Simulation summary

Compound	Symmetry	System	Theory	Ionisation energy [eV]
La2ZrS5	Pnma	(001) surface, ending in 3 S over S, Zr, La2S, La2S, Zr, S, 3 S and 2 S, from the bulk band edges	HSE06	6.3
Ba6Fe8S15	#87	(110) slab, terminated by Ba2S over S, from the bulk band edges	r²SCAN	2.7
CdZn4Se5	#119	(1110) slab, terminated by CdZn4Se5 over CdZn4Se5, from the bulk band edges	r²SCAN	5.9
Cu3VTe3S	#160	(11-20) slab, terminated by Te (out of CuTe) over Cu (out of CuTe) and CuVTeS, from the bulk band edges	HSE06	4.6
C30H26Cu3N4O10	#2	(01-1) slab, terminated by H (out of CH) over H (out of CH2), a half layer of H, C, C (out of CH) and 2 H, from the bulk band edges	r2SCAN+rVV10	4.8
WSb2O6	#2	(100) slab, terminated by O over Sb, from the bulk band edges	HSE06	7.1
MgZnSe2	I-42d	(102) surface, ending in MgZnSe2 over MgZnSe2, from the bulk band edges	HSE06	6.5
CaY2ZrO6	#146	(11-20) slab, terminated by O over O and O, from the bulk band edges	r²SCAN	6.6
NaNpO2(CO3)	Pmn21	(010) surface, ending in NaO2 over O, from the bulk band edges	HSE06	5.5
Ag2CdSiS4	Pmn21	(010) surface, ending in Ag2S2 over SiS, from the bulk band edges	HSE06	6.1
spinel trisilicon tetranitride	-	(100) slab, terminated by a half layer of Si over Si2N4, from the bulk band edges	HSE06	7.6
Ge3N4	I-43d	(110) surface, ending in half a plane of Ge over Ge and N, from the bulk band edges	HSE06	6.8
YVO3	#62	(100) slab, terminated by 2 O over Y, from the bulk band edges	HSE06	5.0
Cu2InGaO4	#164	(10-11) slab, terminated by a half layer of In over O, from the bulk band edges	HSE06	5.0
SrCaSeS	#160	(10-17) slab, terminated by a half layer of Se over Ca, from the bulk band edges	HSE06	5.6
Cu2Al2Te3S	#5	(001) slab, terminated by Cu over Te, from the bulk band edges	HSE06	5.4
Cs2KRh(CN)6	#14	(001) slab, terminated by N over a half layer of Cs and C, from the bulk band edges	r²SCAN	6.9
InGa3Sb4	#215	(110) slab, terminated by Ga2Sb2 over InGaSb2, from the bulk band edges	r2SCAN+rVV10	4.7
Ca2Hf3O8	#12	(100) slab, terminated by Ca over 4 O, from the bulk band edges	HSE06	5.2
AlNb4Te4Se4	F-43m	(111) surface, ending in Al over Se, from the bulk band edges	r2SCAN+rVV10	5.5
LiNbO3-type zinc metatitanate	#161	(11-20) slab, terminated by 2 O over O, from the bulk band edges	r²SCAN	7.3
Al2GeTe	#122	(110) slab, terminated by Al over GeTe, from the bulk band edges	r2SCAN+rVV10	5.1
ZnMnAl4Se8	#81	(100) slab, terminated by 2 Se (out of 3 Se) over MnAl2, from the bulk band edges	HSE06	7.4
Ca3Ga2Si3O12	Ia-3d	(110) surface, ending in half a plane of Ga2O2 over O, 2 O, CaSi, 2 O, CaSi, 2 O, CaSi, 2 O, O, Ga2O2 and O, from the bulk band edges	HSE06	8.1
Ba7Ir6O19	#12	(201) slab, terminated by BaO over Ir, from the bulk band edges	HSE06	4.5
KCu2(SO4)2(OH)2	#12	(001) slab, terminated by a half layer of KO2 over S, from the bulk band edges	HSE06	8.1
AgNb2PS10	C2/c	(110) surface, ending in S over AgS3, P, Ag and S, from the bulk band edges	r2SCAN+rVV10	5.5
In7GaO12	#15	(110) slab, terminated by In over 3 O, from the bulk band edges	r²SCAN	6.7
FeIn3Ti2O10	#4	(100) slab, terminated by O over O and 2 O, from the bulk band edges	HSE06	7.4
Tl3AsO4	P63	(10-10) surface, ending in Tl over O and Tl, from the bulk band edges	HSE06	5.8
Y2As4O9	#2	(010) slab, terminated by O over Y, from the bulk band edges	r²SCAN	6.0
MnSn4Te5	I4	(100) surface, ending in SnTe over MnTe, from the bulk band edges	r2SCAN+rVV10	4.3